{"formula": "diamond cubic Si", "sg": "Fd-3m", "case": "Li on Si's site, charge -1, 2 unpaired electrons", "xc": "hybrid DFT (HSE06)", "remark": "rough, as its electronic state depends on the k-points", "distance from Li to Si (the nearest Si) [Å]": 2.41, "distance from Li to Si (the 2nd to 4th nearest Si) [Å]": 2.43}